crystal, space group, case, theory, remark, lowest ω_opt(Γ) (< 0 if imaginary) [cm-1]
LiGa2, "Fm-3m, cubic", -, PET-OMAD-S (machine-learned potential), -, 105.5
Ga5AlAs5Bi, "P3m1, trigonal", -, MACE-MPA-0 (machine-learned potential), -, 27.42
hexagonal close-packed Os, -, (11-20) plane strained biaxially by +3%, r²SCAN, -, 148.3
ordered In0.5Ga0.5P0.5Sb0.5, "Pmm2, orthorhombic", -, GGA-PBE, -, 55.61
zinc-blende GaSb, F-43m, "+4.5% biaxial strain in the (001) plane, other dimensions held", vdW-DF2, -, 159.4
δ-WN, -, -, GGA-PBEsol, -, 480.5
Zr2PtNiSi4, "Pm, monoclinic", -, SevenNet-l3i5 (machine-learned potential), -, 97.17
fluorite-type PtSn2, -, -, MACE-MPA-0 (machine-learned potential), -, 108.9
CaF2-type CoSi2, -, +1% uniaxial strain parallel to [111], PET-OMat-S (machine-learned potential), -, 309.2
ordered Ge0.25Si0.75O2, "C2/m, monoclinic", "-2.4% biaxial strain in (001), no Poisson relaxation", SevenNet-0 (machine-learned potential), -, 208.8
VCuBr2F, "P2/m, monoclinic", -, PET-OMat-S (machine-learned potential), -, 19.80
CuSnO3, "R-3, rhombohedral", -, MACE-MPA-0 (machine-learned potential), not the ground state, 109.0